{"formula": "amorphous In-Ga oxide (In:Ga = 2:1)", "case": "In atom (bonded to 5 O; 3.49 Å from the defect) at an O vacancy holding one H (charge -1; as H on metal; the missing O was bonded to 2 In and 1 Ga; nearest metals Ga at 1.6 Å, In at 1.9 Å, In at 2.4 Å, In at 3.1 Å and Ga at 3.1 Å)", "xc": "DFT (r2SCAN)", "remark": "not checked against measurements; a learned potential made the glass; metals trap two of the electrons, and in HSE06 such forms are almost never as stable as charge +1; without the cell's charged background, about 0.2 eV higher per unit of positive charge; with the core hole its sign may differ", "initial-state In 1s binding-energy shift (relative to its element's mean in the defect-free film) [eV]": 0.04, "initial-state In 1s binding-energy shift (relative to the same atom without the defect) [eV]": -0.09}
{"formula": "surface-hydroxylated m-HfO₂(1̄11) (2.3 OH_t and 2.3 OH_br per nm²)", "case": "F atom (bonded to Si, and to Hf of the surface) of intact adsorbed SiMe3F, coverage 0.76 per nm²", "xc": "r2SCAN+rVV10", "remark": "at best metastable, as a reacted form is lower", "bond length F-Si [Å]": 1.67, "bond length F-Hf (to the surface) [Å]": 2.27, "height above the adsorbate-free surface's top heavy atom [Å]": 0.6}